First-principles data

In2Al6Sb5As3 (P3m1), -1.5% biaxial strain in the (0001) plane
functional: M06-SX
theoretical band gap E$_{g}$: 0.5 eV

pyrochlore TaNaO$_{3}$
functional: PBEsol
theoretical band gap E$_{g}$: 2.7 eV
expt.: TaNaO3 (orthorhombic perovskite, Pnma): band gap = 4.0 eV

A15 AuV$_{3}$, +2% [110] uniaxial strain
functional: PBEsol
theoretical band gap E$_{g}$: 0.0 eV
expt.: unstrained AuV3 (A15, Pm-3n): band gap = 0 eV (a metal, no gap)

YAuAg (I4mm)
functional: HSE06
theoretical band gap E$_{g}$: 0.0 eV

orthorhombic HgZnPb$_{2}$Te$_{4}$ (#65)
functional: HSE06
theoretical band gap E$_{g}$: 0.4 eV

tetragonal AlRb$_{3}$F$_{6}$ (#139)
functional: rSCAN
theoretical band gap E$_{g}$: 6.2 eV

orthorhombic Sn$_{2}$STe (#38)
functional: B3PW91
theoretical band gap E$_{g}$: 0.8 eV

trigonal VSiC$_{2}$ (#156)
functional: HSE06
theoretical band gap E$_{g}$: 0.0 eV